Computed values

## an O vacancy with added S near the interface of amorphous HfO2 on amorphous SiO2, 1.2 Å into the amorphous HfO2 from interface 1
TASK results
remark: one site in one model; a metastable level in HSE06; includes a wider rearrangement of the stack; the same calculation in HSE06 missed its lab check
transition level above valence band of amorphous HfO2 (+3/+2): 0.48 eV